## monoclinic Ag4Mg7Ca3 (C2/m)
r²SCAN+rVV10 results
density of states within about 0.4 eV of the Fermi level: 0.495 states/eV per atom

## monoclinic PtVSSe3 (Cm)
rVV10 results
density of states within about 0.4 eV of the Fermi level: 0.454 states/eV per atom
spin polarisation near the Fermi level: 53.50 %
largest spin moment on one atom: 1.042 μB